First-principles data

compound & symmetry & system & functional & remark & result \\
\hline
natisite-type lithium titanium silicate & - & +1.5% (001) biaxial strain, out-of-plane dimension fixed & GGA-PBE & - & directionally averaged hole effective mass (harmonic mean) 1.596 m_e; strain-induced change in total energy 4.043 meV/atom; average in-plane stress (tensile positive) 4.050 GPa \\
Br2Cl3F3 & Cm & -3.6% uniaxial strain along [010] & PBE+D3(BJ) & - & cell length a 8.574 Å; unit-cell parameter b 6.066 Å; c 6.565 Å; calculated density 3.149 g/cm3; mean distance to the closest neighbouring atom 2.053 Å; shortest bond length from Br to its first coordination sphere 1.916 Å \\
Ta4Ge3 & C2/m & - & DFT-LDA & - & cell volume per atom 17.0 Å^3/atom \\
SbCl3 & R-3 & at 1 GPa & rSCAN & - & directionally averaged hole effective mass (harmonic mean) 1.996 m_e \\
Zn$_{2}$CuIrLu$_{4}$ & R$\bar{3}$m, rhombohedral & - & GGA-PBEsol & doubtful & D(E) averaged from about 0.2 eV below to about 0.2 eV above E$_{F}$ 0.425 states/eV per atom \\
Al$_{2}$NiRh & C2/m, monoclinic & - & PW91 & - & D(E) averaged from about 0.2 eV below to about 0.2 eV above E$_{F}$ 0.601 states/eV per atom; ⟨v$_{F}$⟩ 4.193 10⁵ m/s \\
SnVS$_{3}$Se & P3m1, trigonal & -3.6% uniaxial strain parallel to [1$\bar{1}$00] & PBE+D3(BJ) & - & magnetic moment 0.18 μ_B/atom \\
VTaN$_{2}$ & P3m1, trigonal & - & PET-OMat-S (machine-learned potential) & - & elastic stiffness constant C$_{44}$ 29.08 GPa; Hill-averaged Poisson ratio 0.426; longitudinal wave speed c$_{L}$ in a polycrystal 5.478 km/s; polycrystalline transverse sound velocity 1.962 km/s; θ$_{D}$ from elastic constants 289.1 K \\